BLYP predicts that orthorhombic lanthanum lutetium selenide (LaLuSe3) (Pnma) has a mean atomic volume of 30 Å³ per atom.

BEEF-vdW predicts that cubic tantalum vanadium carbide (TaV3C4) (Pm-3m) has a vL (polycrystal) of 8.477 km s⁻¹, a polycrystalline transverse sound velocity of 5.110 km s⁻¹ and a θD from elastic constants of 789.1 K.

MACE-MPA-0 (machine-learned potential) predicts that tetragonal intermetallic Mg2TiGa (P4/mmm) has an E_f of -0.1 eV per atom.

DFT-PBEsol predicts that SrZn3In (I4mm) has a lowest zone-centre optic mode frequency (negative when imaginary) of 39.16 cm⁻¹.